Compound; Case; Functional; Remark; Net spin on all the Ba atoms [electrons]; Net spin on all the Hf atoms [electrons]; Net spin on all the O atoms [electrons]; Net spin on all the Ta atoms [electrons]
baddeleyite-type HfO2; Ba-Ta pair (Ba(Hf)–Ta(Hf)), q = 0, S = 1/2, approximately C1 symmetry; HSE06; this charge is never the stable one; 0.02; -0.03; 1.01; 0.00